Simulation summary

With rev-vdW-DF2, we obtain for Ir(CF₃C(O)CC(CF₃)O)/Ir(111) a r_max(C–F), adsorbate-internal bonds of 1.36 angstrom.